DFT results

[ωB97M-V//PBE0-D3(BJ)] gas-phase reaction WF2(OH)4 → WF2(OH)3 + OH (remark: not checked against measurements): bond dissociation energy at 298 K (as an enthalpy) = 341.2 kJ mol⁻¹, Gibbs free energy of reaction at 298 K and 1 bar = 293 kJ mol⁻¹, Gibbs free energy of reaction at 500 K and 1 bar = 261 kJ mol⁻¹, Gibbs free energy of reaction at 700 K and 1 bar = 229 kJ mol⁻¹
[r2SCAN-D4//PBE0-D3(BJ)] gas-phase reaction NbCl4(OMe) → NbCl4 + OMe (remark: not checked against measurements): bond dissociation energy at 298 K (as an enthalpy) = 320.4 kJ mol⁻¹
[CCSD(T)//PBE0-D3(BJ)] the gas-phase reaction Si(OMe)3(acac) → Si(OMe)2(acac) + OMe, acac: acetylacetonato (remark: not checked against measurements): bond dissociation energy at 298 K (as an enthalpy) = 295.3 kJ mol⁻¹
[r2SCAN-D4//PBE0-D3(BJ)] gas-phase reaction MoCl → Mo + Cl: bond dissociation energy at 298 K (as an enthalpy) = 368.3 kJ mol⁻¹
[ωB97M-V//PBE0-D3(BJ)] gas-phase reaction W(C6H6)(CO)3 → W(CO)3 + C6H6 (remark: not checked against measurements): bond dissociation energy at 298 K (as an enthalpy) = 330.4 kJ mol⁻¹, Gibbs free energy of reaction at 298 K and 1 bar = 281 kJ mol⁻¹, Gibbs free energy of reaction at 500 K and 1 bar = 245 kJ mol⁻¹, Gibbs free energy of reaction at 700 K and 1 bar = 210 kJ mol⁻¹
[ωB97M-V//PBE0-D3(BJ)] gas-phase reaction Mo(CO)5(CNMe) → Mo(CO)5 + CNMe, CNMe: methyl isocyanide (remark: this method missed its lab check): bond dissociation energy at 298 K (as an enthalpy) = 171.2 kJ mol⁻¹, Gibbs free energy of reaction at 298 K and 1 bar = 125 kJ mol⁻¹, Gibbs free energy of reaction at 500 K and 1 bar = 91 kJ mol⁻¹, Gibbs free energy of reaction at 700 K and 1 bar = 57 kJ mol⁻¹
[CCSD(T)//PBE0-D3(BJ)] gas-phase reaction ReCp(CO)2(thf) → ReCp(CO)(thf) + CO, thf: tetrahydrofuran (remark: not checked against measurements): bond dissociation energy at 298 K (as an enthalpy) = 236.8 kJ mol⁻¹
[ωB97M(2)//PBE0-D3(BJ)] gas-phase reaction SiEtF3 → SiF3 + Et: bond dissociation energy at 298 K (as an enthalpy) = 411.9 kJ mol⁻¹
[ωB97M(2)//PBE0-D3(BJ)] gas-phase reaction HfF4(NMe3) → HfF4 + NMe3 (remark: not checked against measurements): bond dissociation energy at 298 K (as an enthalpy) = 122.1 kJ mol⁻¹
[PBE0-D3(BJ)] the gas-phase reaction MoF5(NHtBu) → MoF5 + NHtBu (remark: not checked against measurements): bond dissociation energy at 298 K (as an enthalpy) = 204.4 kJ mol⁻¹, ΔS of reaction at T = 298 K and p = 1 bar = 211 J/(mol K)
[ωB97M(2)//PBE0-D3(BJ)] gas-phase reaction HfMe2 → HfMe + Me (remark: not checked against measurements; spin-orbit coupling is treated only roughly): bond dissociation energy at 298 K (as an enthalpy) = 304.9 kJ mol⁻¹
[ωB97M(2)//PBE0-D3(BJ)] gas-phase reaction ZrCp(OiPr)3 → ZrCp(OiPr)2 + OiPr (remark: not checked against measurements): bond dissociation energy at 298 K (as an enthalpy) = 455.9 kJ mol⁻¹